Calculated properties

AgZn3InS5 (P1), (021) surface, ending in AgZn3InS4 over S, from the bulk band edges
functional: hybrid DFT (HSE06)
electron affinity (EA): 4.12 eV

Ca5(BO3)3F (Cm, monoclinic), (11-1) face, top layer Ca, then O, from the bulk band edges
functional: hybrid DFT (HSE06)
electron affinity (EA): -0.46 eV

wurtzite-stannite Cu2CdSiSe4, (010) face, top layer 2 Se, then 2 Cu, from the bulk band edges
functional: hybrid DFT (HSE06)
electron affinity (EA): 4.00 eV

V2O5 (Fdd2), (110) surface, ending in O over O and V, from the bulk band edges
functional: hybrid DFT (HSE06)
electron affinity (EA): 5.40 eV
lab value: V2O5 (Pmmn): electron affinity = 6.46 eV

delta-Y2Si2O7 (Pnma, orthorhombic), (010) face, top layer Y, then 2 O, from the bulk band edges
functional: DFT (r2SCAN)
electron affinity (EA): -1.44 eV

Ba2Cu2CoO2S2 (I4/mmm), (101) surface, ending in half a plane of Ba over O, from the bulk band edges
functional: hybrid DFT (HSE06)
electron affinity (EA): 0.22 eV

scheelite-type CaZnF4, (101) face, top layer F, then Ca, from the bulk band edges
functional: DFT (r2SCAN)
electron affinity (EA): 1.26 eV

K3Nb3O6(BO3)2 (P-62m), (10-10) surface, ending in half a plane of O over K, from the bulk band edges
functional: DFT (r2SCAN)
electron affinity (EA): 4.65 eV

Y3GaO6 (Cmc2_1, orthorhombic), (110) face, top layer O, then Y, from the bulk band edges
functional: DFT (r2SCAN)
electron affinity (EA): 1.16 eV

Sr4As2Te (Fd-3m, cubic), (111) face, top layer half a layer of As, then Te, from the bulk band edges
functional: r²SCAN+rVV10
electron affinity (EA): 3.43 eV

Ag2HgSnTe3S (Cm, monoclinic), (010) face, top layer Te, then Ag, from the bulk band edges
functional: hybrid DFT (HSE06)
electron affinity (EA): 5.21 eV

ordered AgCd0.5Zn1.5GaS4 (P1, triclinic), (010) face, top layer AgS, then GaS, from the bulk band edges
functional: DFT (r2SCAN)
electron affinity (EA): 4.30 eV

BaSbSe2F (P-1, triclinic), (012) face, top layer SbSe (out of SbSe2), then Se (out of SbSe2) and Ba, from the bulk band edges
functional: hybrid DFT (HSE06)
electron affinity (EA): 3.64 eV

ordered Mg0.75Zn0.25O (Pm-3m, cubic), (310) face, top layer half a layer of Mg2O2, then MgZnO2, from the bulk band edges
functional: hybrid DFT (HSE06)
electron affinity (EA): 1.11 eV

AgMg2GaTe4 (I-42m), (001) surface, ending in half a plane of Mg over 2 Te, from the bulk band edges
functional: r²SCAN+rVV10
electron affinity (EA): 4.60 eV

monoclinic MnSO3·3H2O, (001) face, top layer half a layer of H, then half a layer of H and O, from the bulk band edges
functional: r²SCAN+U+rVV10
electron affinity (EA): 0.51 eV

GeNTe (C2/m), (023) surface, ending in N over N, N, half a plane of Te and N, from the bulk band edges
functional: r²SCAN+rVV10
electron affinity (EA): 3.81 eV

α-FeP4, (010) face, top layer half a layer of Fe, then 2 P, 2 P and Fe, from the bulk band edges
functional: DFT (r2SCAN)
electron affinity (EA): 4.16 eV

Ca3Si2P4 (P2_1/c, monoclinic), (10-1) face, top layer Si, then SiP, from the bulk band edges
functional: DFT (r2SCAN)
electron affinity (EA): 3.11 eV

sanbornite (BaSi2O5), (100) face, top layer Ba, then 2 O, from the bulk band edges
functional: hybrid DFT (HSE06)
electron affinity (EA): -0.60 eV

CsSnSe3 (P-1), (11-1) surface, ending in Se over Se and SnSe, from the bulk band edges
functional: r²SCAN+rVV10
electron affinity (EA): 4.36 eV

Mg2Cd3TeS4 (I-4m2), (001) surface, ending in half a plane of Te over Cd, from the bulk band edges
functional: r²SCAN+rVV10
electron affinity (EA): 4.99 eV

K2(OH)Br (P2_1/m, monoclinic), (100) face, top layer O, then 2 K, from the bulk band edges
functional: DFT (r2SCAN)
electron affinity (EA): 0.58 eV

Mg2PdO4 (Cmmm), (010) surface, ending in PdO2 over O, from the bulk band edges
functional: DFT (r2SCAN)
electron affinity (EA): 5.01 eV